Calculated properties

[DFT-LDA] gallium(III) chloride, two-dimensional structure: electron affinity = 4.07 eV
[PBE+D3(BJ)] Sb4Se3Te3, sheet, +3% biaxial strain in its plane (remark: doubtful): electron affinity = 4.63 eV
[HSE] ScGeSbTe4, two-dimensional structure (remark: doubtful: the step to a band edge, which was taken from another method's bands, may not hold here): electron affinity = 4.40 eV
[GGA-PBE] PtSnSe4, two-dimensional structure: electron affinity = 4.49 eV
[GGA-PBE] SnCd2Br6, two-dimensional structure: electron affinity = 3.85 eV
[DFT-LDA] ordered CoCl1.5Br1.5, two-dimensional structure (remark: doubtful): electron affinity = 5.60 eV
[r²SCAN] GeMoTe3, two-dimensional structure (remark: doubtful): electron affinity = 4.99 eV
[GGA-PBEsol] GeBi2Te4, two-dimensional structure, isotropic in-plane strain of +2%: electron affinity = 4.52 eV
[GGA-PBEsol] ZrHfSeS3O2, two-dimensional structure, isotropic in-plane strain of -2% (remark: doubtful): electron affinity = 4.48 eV
[GGA-PBE] GeSSe, two-dimensional structure (remark: doubtful): electron affinity = 5.81 eV
[rev-vdW-DF2] germanium(II) sulfide, two-dimensional structure: electron affinity = 3.36 eV
[PW91] ordered Sn0.5Ge0.5S0.5Se1.5, two-dimensional structure (remark: doubtful): electron affinity = 5.75 eV
[r2SCAN+SOC] ordered ZrSSe0.5Te0.5, two-dimensional structure, isotropic in-plane strain of +6% (remark: doubtful): electron affinity = 4.90 eV
[GGA-PBEsol] ordered BiSbTe1.5Se1.5, two-dimensional structure, isotropic in-plane strain of -1.6%: electron affinity = 4.78 eV
[GGA-PBE] Ga2Sb2S3Te3, sheet, on the lattice of Sc2Sb2S3Te3 (remark: doubtful): electron affinity = 4.61 eV
[PBE0@PBE] BiSbSe3, two-dimensional structure (remark: doubtful): electron affinity = 4.68 eV